Computed values

We ran PBEsol on ZrTe3Se (space group Ama2, #40) and found that its density of states within about 0.2 eV of the Fermi level is 0.302 states/eV per atom, its shear modulus (Hill average) is 25.04 GPa, its Young's modulus (Hill average) is 58.85 GPa, its Poisson's ratio (Hill average) is 0.175, its longitudinal speed of sound in a polycrystal is 3.140 km/s and its transverse speed of sound in a polycrystal is 1.971 km/s.
We ran PBEsol on Al2Cu2PtCoZr2 (space group P-4m2, #115) and found that its density of states within about 0.2 eV of the Fermi level is 0.663 states/eV per atom.
When PtNi2In4 intermetallic (space group R-3m, #166) (+3% [0001] uniaxial strain) is calculated with mBEEF, the density of states within about 0.2 eV of the Fermi level is 0.501 states/eV per atom.
We ran WC on Ru7Ni intermetallic (space group Fm-3m, #225) (remark: doubtful) and found that its density of states within about 0.2 eV of the Fermi level is 0.974 states/eV per atom.
When NbPd3Au5 intermetallic (space group Imm2, #44) is calculated with BLYP (remark: doubtful: the average over energy may be far from the value at the Fermi level itself, and can even change the other way), the density of states within about 0.2 eV of the Fermi level is 0.800 states/eV per atom.
We ran rev-vdW-DF2 on TaSiGe (space group P3112, #151) (remark: doubtful: the average over energy may be far from the value at the Fermi level itself, and can even change the other way) and found that its density of states within about 0.2 eV of the Fermi level is 0.365 states/eV per atom.
When scandium hafnium gold silicide (ScHfAu4Si2) (space group Amm2, #38) ((001) plane strained biaxially by -2.4%) is calculated with optB88-vdW, the density of states within about 0.2 eV of the Fermi level is 0.279 states/eV per atom.
When ZrPd2Cu intermetallic (space group I4/mmm, #139) ((110) plane strained biaxially by -4.5%) is calculated with MS1, the density of states within about 0.2 eV of the Fermi level is 0.395 states/eV per atom and the mean Fermi velocity is 4.961 10⁵ m/s.
We ran PBEsol+SOC on FeCo2Sn (space group P4/mmm) (-0.8% biaxial strain in the (001) plane) and found that its density of states within about 0.2 eV of the Fermi level is 0.942 states/eV per atom, its largest spin moment on one atom is 2.749 μB and its largest orbital moment on one atom, in size is 0.075 μB.
When A15 PtCr3 ((111) plane strained biaxially by +2.25%) is calculated with AM05, the density of states within about 0.2 eV of the Fermi level is 1.470 states/eV per atom.
We ran r2SCAN on Mn2La2CSi2 (space group C2/m, #12) and found that its density of states within about 0.2 eV of the Fermi level is 0.742 states/eV per atom.
When VWFe intermetallic (space group P4/nmm, #129) is calculated with TM (remark: doubtful), the density of states within about 0.2 eV of the Fermi level is 0.521 states/eV per atom, the spin polarisation near the Fermi level is 5.47 % and the largest spin moment on one atom is 2.149 μB.
We ran PBEsol on strontium manganese rhenium oxide (Sr2MnReO6) (space group Fm-3m, #225) (under an applied pressure of 16 GPa) (remark: doubtful) and found that its density of states within about 0.2 eV of the Fermi level is 0.431 states/eV per atom, its spin polarisation near the Fermi level is -54.71 % and its largest spin moment on one atom is 1.663 μB.
When niobium titanium selenide (NbTiSe4) (space group Cmmm, #65) is calculated with r2SCAN, the density of states within about 0.2 eV of the Fermi level is 0.541 states/eV per atom.
We ran r2SCAN on Ag4NiIn3 (space group P2/m) (+1% biaxial strain in the (100) plane) and found that its density of states within about 0.2 eV of the Fermi level is 0.320 states/eV per atom.
We ran PBEsol on Fe8MnNi intermetallic (space group P3m1, #156) and found that its density of states within about 0.2 eV of the Fermi level is 1.244 states/eV per atom, its spin polarisation near the Fermi level is -3.37 % and its largest spin moment on one atom is 0.857 μB.
When Ir2ZnGa (space group Fm-3m) is calculated with TM, the density of states within about 0.2 eV of the Fermi level is 0.237 states/eV per atom and the mean Fermi velocity is 9.823 10⁵ m/s.
When Ir3Co4Ag intermetallic (space group Cm, #8) is calculated with r2SCAN, the density of states within about 0.2 eV of the Fermi level is 0.728 states/eV per atom, the spin polarisation near the Fermi level is -22.59 % and the largest spin moment on one atom is 2.115 μB.
In the lab, unstrained MnAl (τ, P4/mmm) shows an ordered moment of 1.94 μB (for Mn). When manganese aluminum (space group Pm-3m, #221) (-0.75% [111] uniaxial strain) is calculated with PBEsol+SOC, the density of states within about 0.2 eV of the Fermi level is 1.051 states/eV per atom, the largest spin moment on one atom is 1.844 μB and the largest orbital moment on one atom, in size is 0.036 μB.
We ran r2SCAN on bismuth monotelluride (space group Fm-3m, #225) ((001) plane strained biaxially by +1.5%) and found that its density of states within about 0.2 eV of the Fermi level is 0.802 states/eV per atom, its mean Fermi velocity is 11.50 10⁵ m/s, its energy relative to the unstrained cell is 5.604 meV/atom and its mean in-plane stress, positive in tension is 1.734 GPa.
When IrCo2RuSi4 (space group Pmmm) (at 15 GPa) is calculated with PBEsol, the density of states within about 0.2 eV of the Fermi level is 0.488 states/eV per atom.
When TaW2Ag intermetallic (space group Fm-3m, #225) is calculated with PBEsol, the density of states within about 0.2 eV of the Fermi level is 0.900 states/eV per atom.
When Mg2InO4 (space group I4/mmm) is calculated with PBEsol, the density of states within about 0.2 eV of the Fermi level is 0.864 states/eV per atom.
We ran HSE06 on molybdenum diarsenide (space group Cmc21, #36) ((001) biaxial strain, ε∥ = +2%, ε⊥ = 0) and found that its density of states within about 0.2 eV of the Fermi level is 0.103 states/eV per atom.
When PtSbSe (space group Pmn21, #31) is calculated with PBEsol, the density of states within about 0.2 eV of the Fermi level is 0.500 states/eV per atom, the shear modulus (Hill average) is 32.30 GPa, the Young's modulus (Hill average) is 88.55 GPa, the energy relative to the P213 structure is 26.98 meV/atom, the Poisson's ratio (Hill average) is 0.371 and the longitudinal speed of sound in a polycrystal is 3.980 km/s.
We ran r2SCAN on Nb2MoRu intermetallic (space group P4/mmm, #123) (cell parameters taken from Nb2MoCo) and found that its density of states within about 0.2 eV of the Fermi level is 0.418 states/eV per atom.
We ran HSE06 on Ni2Ce3B2N3 (space group I4/mmm, #139) ((001) plane strained biaxially by -0.5%) and found that its density of states within about 0.2 eV of the Fermi level is 0.537 states/eV per atom.
We ran HSE06 on CoNiAg2 intermetallic (space group P-6m2, #187) (remark: doubtful: the cell isn't fully relaxed) and found that its density of states within about 0.2 eV of the Fermi level is 0.303 states/eV per atom, its spin polarisation near the Fermi level is -18.26 % and its largest spin moment on one atom is 1.975 μB.
When Ti2Hf4SiGe3 (space group Amm2, #38) (-2.4% [100] uniaxial strain) is calculated with BLYP, the density of states within about 0.2 eV of the Fermi level is 0.891 states/eV per atom.
We ran LAK on Ir7Al intermetallic (space group Fm-3m, #225) and found that its density of states within about 0.2 eV of the Fermi level is 0.676 states/eV per atom.
When NbRu5Al4 (space group P4/mmm) (at 1.5 GPa) is calculated with PBEsol, the density of states within about 0.2 eV of the Fermi level is 0.617 states/eV per atom.
When hafnium tungsten titanium carbide (HfWTi3C5) (space group R3m, #160) (under an applied pressure of 6 GPa) is calculated with PBEsol, the density of states within about 0.2 eV of the Fermi level is 0.253 states/eV per atom.